Calculated properties

BiTeF (space group P63mc) / DFT (PBEsol) / electron band mass: 0.26 m_0
beta-GaSe (space group P63/mmc) / PBE+D3(BJ) / electron band mass: 0.11 m_0; vs experiment: electron mass 1.6 m_e (hexagonal, along c)
SnGeSi4N8 (space group Pm), +1.2% uniaxial strain along [100] / PBE+D3 / electron band mass: 0.46 m_0
YSc2Ga2N5 (space group R3m) / DFT-LDA / electron band mass: 0.41 m_0
Al4Se3S (space group P3m1), -1.5% biaxial strain in the (0001) plane / r2SCAN meta-GGA (remark: doubtful) / electron band mass: 0.87 m_0
Sb2S3 (space group Pnma) / PBE+D3(BJ) / electron band mass: 0.52 m_0
YBO3 (space group Pm-3m) / DFT-LDA / electron band mass: 0.55 m_0
In2GaAlO6 (space group Cm) / DFT-LDA / electron band mass: 0.21 m_0